First-principles data

With HSE06, we obtain for a Si vacancy with added 2 H near the interface of nitrided SiO2 on 4H-SiC(11-20) (2.2 Å into the 4H-SiC from interface 1) (remark: one site in one model; the passivant doesn't stay bonded at the defect; the defect moves or rebonds away from this site; its rebonding leaves an atom further out short of a bond; its depth differs with its charge; this method missed its lab check) an isotropic C-13 HFC of the atom with the most spin, q = +3 of 104.2 MHz.